Calculated properties

Compound; Case; Functional; Remark; log₁₀ of the uptake selectivity ratio, TiN(100) over Si3N4, at 150 °C; log₁₀ of the uptake selectivity ratio, TiN(100) over Si3N4, at 250 °C; log₁₀ of the uptake selectivity ratio, TiN(100) over Si3N4, at 350 °C
bare TiN(100) surface relative to an amorphous Si3N4 surface with NH2 and NH densities of 4.3 and 4.3 nm⁻²; "initial uptake of RuO4 after the inhibitor benzotriazole (100 Pa; a full layer wherever it stays), precursor at 10 Pa"; transition-state theory on r2SCAN+rVV10 (no better than guessing on published processes); "this method missed its lab check on sticking probabilities; first steps on ideal surfaces, not a film's selectivity; one patch of a glass that a learned potential made; the slab has a lower form; this approach missed its lab check on selectivity; uptake on Si3N4 may be too low; uptake on TiN(100) is rough"; 3.1; 2.3; 1.5